Calculated properties

[r2SCAN with semicore states] a-InGaZnO4 (cooling rate 3 K/ps), O atom (bonded to 1 In, 1 Ga and 2 Zn at 1.84 to 2.20 Å), defect-free, quenched sample 5 (remark: such values missed their lab check; a learned potential made the glass): quadrupole coupling C_Q of ¹⁷O = -2.16 MHz